DFT results

hexagonal lanthanum oxide (P3̄m1), Zr–F defect pair (Zr_La–F_O), charge +1, spin 1/2, on the O site with 6 La at a mean 2.73 Å, about C1 symmetry, nucleus: La with 7 O at 2.31 to 2.80 Å, 3.73 Å from the atom with the most spin / PBEsol on HSE06 geometries (remark: hardly checked against measurements for such a metal; the isotropic part lacks core polarization) / isotropic HFCC for lanthanum-139: 50.8 MHz / lanthanum-139 axial hyperfine parameter b (with A∥ = a + 2b): -0.84 MHz
HfZrO4 (Pc), La on Zr's site next to W on Hf's site, polar orthorhombic phase, Hf and Zr in alternate (001) planes, charge -2, spin 3/2, about C1 symmetry, nucleus: La with 8 O at 2.21 to 2.83 Å, part of the defect, 3.65 Å from the atom with the most spin / r2SCAN on HSE06 geometries (remark: hardly checked against measurements for such a metal; the isotropic part lacks core polarization) / isotropic HFCC for lanthanum-139: -0.46 MHz / lanthanum-139 axial hyperfine parameter b (with A∥ = a + 2b): -0.25 MHz